Computed values

Within r²SCAN, CaNiIrP2 in I-4m2 is found to have a plasma energy of 3.46 eV, a root mean square (RMS) electron velocity on the Fermi surface of 3.37 ×10⁵ m/s, a bulk resistivity × electron mean free path of 16.3 ×10⁻¹⁶ Ω m², a smallest principal plasma frequency of 3.04 eV, a maximum plasma energy ħω_p of 4.18 eV and a product of bulk resistivity and mean free path (ρ$_{0λ}$) along the optimal axis of 11.6 ×10⁻¹⁶ Ω m².

CaY$_2$Ni$_4$In$_2$ in #12 was studied in r²SCAN, where its plasma energy equals 3.40 eV, its root mean square (RMS) electron velocity on the Fermi surface equals 3.73 ×10⁵ m/s, its bulk resistivity × electron mean free path equals 17.5 ×10⁻¹⁶ Ω m², its smallest principal plasma frequency equals 2.64 eV, its maximum plasma energy ħω_p equals 4.28 eV and its product of bulk resistivity and mean free path (ρ$_{0λ}$) along the optimal axis equals 12.0 ×10⁻¹⁶ Ω m².

Within r²SCAN, In2Ga5Sn2 in C2/m is found to have a plasma energy of 6.01 eV, a root mean square (RMS) electron velocity on the Fermi surface of 9.06 ×10⁵ m/s, a bulk resistivity × electron mean free path of 13.5 ×10⁻¹⁶ Ω m², a smallest principal plasma frequency of 5.44 eV, a maximum plasma energy ħω_p of 6.70 eV and a product of bulk resistivity and mean free path (ρ$_{0λ}$) along the optimal axis of 11.4 ×10⁻¹⁶ Ω m².

Pt$_5$Ga$_3$ in #55 was studied in r²SCAN, where its plasma energy equals 3.86 eV, its root mean square (RMS) electron velocity on the Fermi surface equals 5.43 ×10⁵ m/s, its bulk resistivity × electron mean free path equals 19.5 ×10⁻¹⁶ Ω m², its smallest principal plasma frequency equals 3.26 eV, its maximum plasma energy ħω_p equals 4.50 eV and its product of bulk resistivity and mean free path (ρ$_{0λ}$) along the optimal axis equals 15.6 ×10⁻¹⁶ Ω m².